1. ordered In0.5Ga0.5P0.5Sb0.25As0.25 in Pmm2, orthorhombic, SL with (m, n) = (2, 2): PBE mean distance from Sb to its 4 nearest neighbours 2.718 Å